Simulation summary

## trigonal Al₈Mg₃Ca in P3m1, trigonal, tin substitutional on aluminum (site 4 of 4), site fraction 1/24
r²SCAN results
energy of substitution: 0.38 eV

## tetragonal Ru₂Ca₂O₇ in I4₁/amd, tetragonal, sulfur substitutional on oxygen (next to 4 Ca), site fraction 1/28
SevenNet-l3i5 (machine-learned potential) results
energy of substitution: 3.30 eV